## LiTa3O8 in C2/c, Ta vacancy, site 8f at 0.24 0.09 0.75
hybrid DFT (HSE06) results
(+3/+2) level relative to the valence band maximum: 0.96 eV
(+3/+2) level's depth below the conduction band minimum: 4.02 eV
acceptor ionization energy (0/-1): 2.11 eV
(0/-1) level's depth below the conduction band minimum: 2.87 eV
(-1/-2) level relative to the valence band maximum: 2.32 eV
(-1/-2) level's depth below the conduction band minimum: 2.66 eV

## V₀.₂₅Nb₀.₇₅Al₃ in I4/mmm, substitutionally disordered alloy
DFT (r2SCAN) results
volume per atom: 15 Å3/atom

## Al₀.₅Fe₀.₅Pt₃ in Pm-3m, substitutionally disordered alloy
DFT (r2SCAN) results
energy of mixing: 0.7 meV per atom
regular-solution coefficient of the mixing energy: 0.012 eV per shared site
total spin moment per atom: 0.00 μB per atom
density: 17.71 g/cc
excess volume relative to Vegard's law: 0.1 %

## BaAg₆F₁₂ (10-11) surface in R-3m, half a layer of BaF₂ termination above F
DFT (r2SCAN) results
specific surface energy: 0.5 J/m²

## Bi3InMo2O12 in C2/c, V on In's site
hybrid DFT (HSE06) results
(+2/+1) level relative to the valence band maximum: 1.65 eV
(+2/+1) level's depth below the conduction band minimum: 2.30 eV
(+1/0) level relative to the valence band maximum: 1.91 eV
donor ionization energy (+1/0): 2.04 eV

## Ag₄OF₂ (100) surface in C2/m, half a layer of F termination above 2 Ag
DFT (r2SCAN) results
shift of the outer F atoms toward the vacuum, relative to the slab midplane: -0.22 angstrom

## CdSnSbP in Cc, Sn vacancy (V_Sn), at the allowed chemical potentials that minimize its formation energy
r2SCAN+rVV10 with HSE06 band edges results
formation energy in the +2 charge state with the Fermi level at the valence band maximum: 1.68 eV
formation energy in the +1 charge state with the Fermi level at the valence band maximum: 1.68 eV
formation energy in the 0 charge state with the Fermi level at the valence band maximum: 1.34 eV
formation energy in the -1 charge state with the Fermi level at the valence band maximum: 2.19 eV
formation energy in the -2 charge state with the Fermi level at the valence band maximum: 2.98 eV

## CuIn₂PS₂ (116) surface in I-4m2, InS termination above CuP, from the bulk band edges
hybrid DFT (HSE06) results
E_vac − E_VBM: 5.5 eV

## BaInGaF6 in P3m1, F vacancy, site 3d at 0.51 0.49 0.9, in the growth that favours it most
r2SCAN with HSE06 band edges results
defect formation enthalpy with the Fermi energy at midgap: 1.48 eV

## Sr₃GeO₅ in P4/ncc, Sr interstitial (Srᵢ)
r2SCAN with HSE06 band edges results
remark: further charges may be stable
(+2/0) level relative to the valence band maximum: 3.18 eV
(+2/0) level's depth below the conduction band minimum: 1.44 eV

## CaNi₄Sn₂ in I4/mcm, dilute solid solution of palladium
DFT (r2SCAN) results
remark: it replaces Ni
E_sol at the solubility limit: 0.42 eV
change in volume on solute incorporation: 6.3 Å³ per solute atom

## Ba₃Sr₄O₇ in Immm, O vacancy (V_O), crystallographic position 4j, x/a = 0.5, y/b = 0, z/c = 0.07
r2SCAN with HSE06 band edges results
remark: further charges may be stable
full width at half maximum of the emission band at 300 K for hole capture at charge +1: 0.48 eV

## Ca₄Mg₃Ag (104) surface in P4/mmm, Ca₄Mg₃Ag termination above Ca₄Mg₃Ag
DFT (r2SCAN) results
shift of the outer Ca atoms toward the vacuum, relative to the slab midplane: 0.00 angstrom
shift of the outer Mg atoms toward the vacuum, relative to the slab midplane: -0.08 angstrom
shift of the outer Ag atoms toward the vacuum, relative to the slab midplane: -0.33 angstrom

## m-ZrO₂, Mg-F pair (Mg_Zr–F_O)
hybrid DFT (HSE06) results
metastable acceptor ionization energy (0/-1): 0.75 eV
metastable (0/-1) level's depth below the conduction band minimum: 4.45 eV

## Sr5SeS4 in C2/m, S vacancy, site 4i at 0.4 0 0.1
r2SCAN+rVV10 with HSE06 band edges results
remark: further charges may be stable
N_unpaired (q = +2): 0.00
N_unpaired (q = +1): 1
N_unpaired (q = 0): 0.00

## BaSnS3 in Pnma, (112) surface, ending in half a plane of S over half a plane of S and 2 S, from the bulk band edges
hybrid DFT (HSE06) results
E_vac − E_VBM: 6.1 eV